First-principles data

DFT-PBEsol run on Cd5S2Se2Te [I-4m2], -0.75% (100) biaxial strain finished: lattice constant c = 29.96 Å, density = 5.466 g/cm³, mean distance to the nearest neighbour = 2.592 Å, shortest distance from S to its first shell of neighbours = 2.542 Å, longest distance from S to its first shell of neighbours = 2.552 Å, strain normal to the (100) plane = 0.756 %
GFN1-xTB (tight binding) run on SnGe [P3m1] finished: elastic constant C44 = 14.16 GPa, Poisson's ratio (Hill average) = 0.408, Vickers hardness (empirical estimate) = 1.755 GPa, longitudinal speed of sound in a polycrystal = 3.653 km/s, transverse speed of sound in a polycrystal = 1.443 km/s, elastic Debye temperature = 159.4 K
GW (G₀W₀@PBE) run on GaAlN2 [P3m1] finished: computed band gap = 4.31 eV
DFT-PBEsol run on CsCdI2Br [Pmmm], +2.4% uniaxial strain along [010] finished: lowest optical phonon at the zone centre (negative if imaginary) = 25.27 cm⁻¹, mean electronic relative permittivity = 4.545
DFT-PBEsol run on GeSi11 [P3m1] (remark: doubtful: the gap is so narrow that the bands may be inverted) finished: hole mass (harmonic mean over directions) = 0.240 m_e
PBE+D3 run on rock-salt BaS [Fm-3m], -2% uniaxial strain along [001] finished: computed smallest direct gap = 2.223 eV; vs measured: unstrained BaS (NaCl structure, Fm-3m): smallest direct gap = 3.94 eV (2 K, at X)
DFT-r2SCAN run on AlAs (aluminum arsenide), +0.75% (001) biaxial strain finished: energy relative to the unstrained cell = 0.856 meV/atom, mean in-plane stress, positive in tension = 0.880 GPa
LAK run on KFeBiTaO6 [P4mm] finished: net moment = 0.35 μB/atom
GFN1-xTB (tight binding) run on MoPtSe4 (molybdenum platinum selenide) [P-6m2] finished: density of states within about 0.2 eV of the Fermi level = 0.603 states/eV per atom
DFT-PBE run on zincblende beryllium sulfide finished: volume = 14.5 Å³/atom
DFT-PBEsol run on ordered Cd0.75Zn0.25Se [Cm], +2% (010) biaxial strain finished: mean electron mass = 0.06 m_e
DFT-PBE run on LaYAl2O6 (lanthanum yttrium aluminum oxide) [R32], -0.5% (0001) biaxial strain (remark: without LO-TO splitting) finished: top optical phonon = 738 cm-1
DFT-PBE run on full-Heusler Co2FeSi finished: volume = 11.2 Å³/atom
DFT-PBE run on cubic strontium titanate, biaxially strained by +2.4% in the (001) plane, cell otherwise fixed finished: lowest optical phonon at the zone centre (negative if imaginary) = -240.4 cm⁻¹, mean electronic relative permittivity = 6.451; vs measured: unstrained SrTiO3 (Pm-3m): electronic permittivity = 6.2 (from n squared)
PET-OMat-S (machine-learned potential) run on AlBiGaSb [P3m1] (remark: without LO-TO splitting) finished: top optical phonon = 293 cm-1
PET-OMat-S (machine-learned potential) run on LiZn [Pm-3m] finished: shear modulus (Hill average) = 18.07 GPa, Young's modulus (Hill average) = 46.27 GPa, elastic constant C11 = 40.29 GPa, elastic constant C12 = 32.36 GPa, elastic constant C13 = 32.47 GPa, elastic constant C33 = 40.35 GPa
r2SCAN+rVV10 run on Pb2TiSnO6 (lead titanium tin oxide) [P4/mmm] (remark: doubtful: it includes the strain energy of another functional's geometry) finished: energy of formation = -2.18 eV/atom
PET-OMat-S (machine-learned potential) run on Ga3Al3Bi2N4 (gallium aluminum bismuth nitride) [Cm] finished: bulk modulus = 90 GPa
DFT-PBEsol run on TiZrO4 [R-3m], at 9 GPa finished: hole mass (harmonic mean over directions) = 0.638 m_e
rev-vdW-DF2 run on BN (boron nitride) [Fmm2], -3% uniaxial deformation along [001] finished: lattice constant a = 2.531 Å, lattice constant b = 6.514 Å, lattice constant c = 4.214 Å, density = 2.372 g/cm³, mean distance to the nearest neighbour = 1.419 Å, shortest distance from N to its first shell of neighbours = 1.419 Å; vs measured: unstrained BN (cubic (c-BN), F-43m): density = 3.49 g/cm³
DFT-PBE run on BaSr2Ru3O9 (barium strontium ruthenium oxide) [P4/mmm] finished: energy of formation = -1.77 eV/atom
DFT-PBE run on ordered CrI0.5Br2.5, 2D sheet, under an in-plane biaxial strain of +2% finished: largest spin moment on one atom = 2.759 μB
PBE+D3(BJ) run on B2NSb [Cmm2] finished: volume = 14.8 Å³/atom
PBE+D3(BJ) run on ZrTe2 (zirconium ditelluride) [P-3m1], +2% (0001) biaxial strain finished: strain normal to the (0001) plane = -0.846 %